When antifluorite K₂Te is calculated with PBE0, the formation energy is -1.17 eV/atom.